Computed values

| Formula | System | Method | Least positive Hirshfeld partial charge among the gallium atoms [e] | Highest Hirshfeld charge on any Ga atom [e] | Least positive Hirshfeld partial charge among the fluorine atoms [e] | Highest Hirshfeld charge on any F atom [e] | Minimum stockholder (Hirshfeld) spin population at an individual Ga atom | max. Hirshfeld spin on any one Ga atom |
|---|---|---|---|---|---|---|---|---|
| gaseous [(GaF3)2]⁻ | doublet, rearranged, anion of: gallium trifluoride dimer | ωB97X-D3(BJ) | 0.42 | 0.64 | -0.38 | -0.24 | 0.03 | 0.76 |